ordered Mg2Sn0.5Si0.5O4 [P3m1], neutral tin self-interstitial (Sn_i), 42-site supercell by GW (G0W0 from r²SCAN) -> calculated width of the largest electronic gap close to E_F 4.045 eV, calculated highest occupied to lowest unoccupied eigenvalue gap 4.045 eV
chalcopyrite GeSb2Zn, cadmium dopant on a zinc site (Cd_Zn), substituted fraction x = 1/8 by HISS -> calculated width of the largest electronic gap close to E_F 0.839 eV, calculated highest occupied to lowest unoccupied eigenvalue gap 0.839 eV